Computed values

Sb2AsTe [C2/m, monoclinic], 50% unlike-species pairs, P2/m ordering by hybrid DFT (HSE06) (remark: doubtful: it includes the strain energy of another functional's geometry) → energy relative to the R-3m ordering 0.571 meV per atom
ScZrP2 [Fd-3m, cubic] by BLYP (remark: doubtful: it includes the strain energy of another functional's geometry) → energy relative to the R-3m ordering 0.012 meV per atom
Ni2TeSe3 [Pm] by MACE-MPA-0 (machine-learned potential) (remark: doubtful: it includes the strain energy of another functional's geometry) → energy relative to the R-3m ordering -19.91 meV per atom
Pb2SnCdTe4 [R3m, rhombohedral], 10% unlike-species pairs, R3m ordering by DFT (r2SCAN) → energy relative to the R-3m ordering 0.418 meV per atom
SnGeSe2 [P4/mmm] by TPSSh (remark: doubtful: it includes the strain energy of another functional's geometry) → energy relative to the R-3m ordering 11.27 meV per atom
IrCo2PdGa4 [C2/m], C2/m order by hybrid DFT (HSE06) (remark: doubtful: it includes the strain energy of another functional's geometry) → energy relative to the R-3m ordering 0.847 meV per atom
Cs4AsI [R-3m, rhombohedral], 50% unlike-species pairs, P2/m ordering by PET-MAD-S 1.6 (machine-learned potential) → energy relative to the R-3m ordering -0.069 meV per atom
PdAu [Fd-3m, cubic] by vdW-DF-C09 (remark: doubtful: it includes the strain energy of another functional's geometry) → energy relative to the R-3m ordering -0.305 meV per atom
ThBi [Pm-3m, cubic] by HSEsol+SOC (remark: doubtful: it includes the strain energy of another functional's geometry) → energy relative to the R-3m ordering -365.4 meV per atom
ordered PbS0.25Te0.75 [R-3m, rhombohedral], 12% unlike-species pairs, R3m ordering by DFT (PBEsol) → energy relative to the R-3m ordering 0.923 meV per atom
HfTi2Cr2N5 [R3m, rhombohedral], 10% unlike-species pairs, R3m ordering by DFT (r2SCAN) (remark: not the ground state; doubtful) → energy relative to the R-3m ordering 15.18 meV per atom
ordered ScAs0.5Sb0.5 [Imma, orthorhombic] by hybrid DFT (HSE06) (remark: doubtful: it includes the strain energy of another functional's geometry) → energy relative to the R-3m ordering 24.68 meV per atom